First-principles data

r2SCAN+D3 predicts that Eu1 Ge1 Li2 S4 (I-42m, No. 121) has a Eu spin moment of 6.86 μ_B.